Within optB88-vdW, the (010) surface plane of NaLiZnSe2 [C2/m] (film thickness 8.1 Å) is found to have a calculated band gap of 1.74 eV.
Within DFT (r2SCAN), the neutral In self-interstitial in ordered Sc0.25In0.5Al0.25N [Amm2] (32-atom simulation cell, with respect to the elemental phases) is found to have a defect formation energy of 5.41 eV.
A (100) film of La2Pd2Sn (about 12 Å thick (on the ordered crystal's own axes), with Lu for the outermost La) was studied in DFT-PBEsol, where its ⟨d_NN⟩ equals 2.852 Å, its height difference Δz between the highest and lowest atoms equals 9.646 Å and its distance from a substituent to the closest unsubstituted atom of the slab equals 2.747 Å.
Within r2SCAN+D4, a neutral Sb vacancy defect (site 1 of 6) in InGa5Sb6 [P3m1] (36-atom simulation cell, with respect to the elemental phases) (remark: doubtful) is found to have a defect formation energy of 3.16 eV.
A neutral In vacancy defect (site 2 of 2) in MgIn2VO6 [R3] (40-atom host supercell) was studied in DFT (r2SCAN), where its average outward breathing displacement of the defect's nearest neighbours equals 0.079 Å and its largest displacement of a host atom equals 0.249 Å.
The (100) surface of Rb2RuCl4Br2 [I4/mmm] (10.7 Å film) was studied in DFT (r2SCAN) (remark: doubtful: the reference from which the result counts may be unsound), where its surface energy γ equals 0.10 J/m^2.
Within DFT-PBEsol, Co5Ga [C2/m] is found to have an E_f of -0.07 eV per atom.
Hg replacing Au in fluorite-type AuIn2 (1 of 8 replaced) was studied in LDA (VWN), where its average DOS within approximately ±0.4 eV of the Fermi level equals 0.328 states/eV per atom.
A neutral Zn vacancy defect in RbAgZnS2 [Cmme] (40-atom host supercell) was studied in r2SCAN+D4 (remark: doubtful: the moment doesn't fit the electron count, so bands are partly filled on this k-mesh), where its total spin magnetic moment of the cell equals 0.997 μ_B and its maximum spin magnetic moment on a single atom equals 0.072 μ_B.
Within DFT-PBEsol, La4InGa3 [R-3m] is found to have a bulk modulus B_0 of 57 GPa.
A 2D slab of At2Br [C2] (2-layer-thick film) was studied in rVV10, where its CBM depth below vacuum equals 5.20 eV.
Within rev-vdW-DF2, Sb substituting for Te (site 2 of 4) in WMoS2Te2 [Pm] (1 in 8) (remark: doubtful: it includes the strain energy of another functional's geometry) is found to have a substitution energy E_sub of 1.05 eV.
Neutral antisite Ti on the Mo sublattice (next to 6 Mo and 2 Ti) in TiMo3 [Cmmm] (36-atom host supercell) was studied in DFT-PBEsol (remark: doubtful: the average over energy may be far from the value at the Fermi level itself, and can even change the other way), where its average DOS within approximately ±0.4 eV of the Fermi level equals 0.892 states/eV per atom.
Neutral antisite Zn on the Hg sublattice (site 2 of 4) in ordered Mg0.125Hg0.5Zn0.375S [P3m1] (48-atom host supercell) was studied in DFT (r2SCAN), where its average outward breathing displacement of the defect's nearest neighbours equals -0.190 Å and its largest displacement of a host atom equals 0.249 Å.
Within DFT (r2SCAN), As replacing N (next to 2 Al and 2 Ga) in ordered In0.25Ga0.25Al0.5N [Amm2] (1 of 32 replaced) is found to have a unit-cell parameter a of 3.240 Å, a lattice constant b of 6.514 Å, a c lattice constant of 9.198 Å, an average distance from the dopant site to its 4 nearest neighbors of 2.321 Å and a relative change in volume per atom of 2.282 %.
Within DFT (LDA), LaMn2Al2C [P4/mmm] is found to have an average DOS within approximately ±0.4 eV of the Fermi level of 0.654 states/eV per atom, a spin polarisation in the vicinity of the Fermi level of -13.94 % and a maximum spin magnetic moment on a single atom of 1.043 μ_B.